Simulation summary

- reaction SnCl3(NiPr2)(g) + e⁻ → SnCl2(NiPr2)⁺(g, loosely bound complex) + Cl⁻(g) + e⁻: ωB97M-V//ωB97X-D3(BJ) (remark: not checked against measurements) 0 K thermochemical limit for the reaction 5.38 eV
- gas-phase ion-pair formation e⁻ + TiMe → Ti⁺ + CH3⁻ + e⁻: PBE0-D3(BJ)//ωB97X-D3(BJ) (remark: not checked against measurements) 0 K thermochemical limit for the reaction 8.97 eV
- dissociative attachment process e + SnH3F → H + SnH2F⁻ in the gas phase: PBE0-D3(BJ)//ωB97X-D3(BJ) (remark: not checked against measurements) 0 K thermochemical limit for the reaction 0.77 eV
- gas-phase electron-impact dissociative ionization HfCl3(NiPr2) + e⁻ → Cl⁺ + HfCl2(NiPr2) + 2e⁻: ωB97M-V//ωB97X-D3(BJ) (remark: not checked against measurements) 0 K thermochemical limit for the reaction 18.40 eV
- gas-phase electron-impact dissociative ionization HfHF + e⁻ → H⁺ + HfF + 2e⁻: r2SCAN-D4//ωB97X-D3(BJ) (remark: not checked against measurements) 0 K thermochemical limit for the reaction 16.42 eV
- gas-phase dissociative ionization e⁻ + SnF4(py) → SnF4 + pyridine⁺ + 2 e⁻, py: pyridine: PBE0-D3(BJ)//ωB97X-D3(BJ) (remark: not checked against measurements) 0 K thermochemical limit for the reaction 10.23 eV
- gas-phase dissociative electron attachment e⁻ + Si(OEt)4 → Si(OEt)3⁻ + OEt: B2GP-PLYP-D3(BJ)//ωB97X-D3(BJ) (remark: not checked against measurements; a structure keeps a stray imaginary mode) 0 K thermochemical limit for the reaction 3.97 eV
- electron-impact ion-pair formation of Zr⁺ and F⁻ from gas-phase ZrF: CCSD(T)//ωB97X-D3(BJ) (remark: not checked against measurements; a ground state's spin is unsure; an atom's spin-orbit lowering may be too small) 0 K thermochemical limit for the reaction 9.72 eV
- gas-phase ion-pair formation e⁻ + 1,3,5-C6H3F3 → C6H2F3⁺ (SMILES Fc1[c]c(F)cc(F)c1) + H⁻ + e⁻, parent molecule: 1,3,5-trifluorobenzene: r2SCAN-D4//ωB97X-D3(BJ) (remark: not checked against measurements) 0 K thermochemical limit for the reaction 13.48 eV
- gas-phase dissociative electron attachment e⁻ + Ru(acac)(cod) → Ru(cod)⁻ + acac, acac: acetylacetonato, cod: 1,5-cyclooctadiene: ωB97M-V//ωB97X-D3(BJ) (remark: not checked against measurements) 0 K thermochemical limit for the reaction 4.23 eV
- gas-phase dissociative ionization e⁻ + SiF3(dmae) → SiF3 + dmae⁺ (rearranged) + 2 e⁻, dmae: 2-dimethylaminoethoxo: PBE0-D3(BJ)//ωB97X-D3(BJ) (remark: not checked against measurements) 0 K thermochemical limit for the reaction 10.28 eV
- dissociative electron ionisation of an isolated PdOF molecule into PdO⁺, atomic fluorine and 2 outgoing electrons: PBE0-D3(BJ)//ωB97X-D3(BJ) (remark: not checked against measurements) 0 K thermochemical limit for the reaction 12.61 eV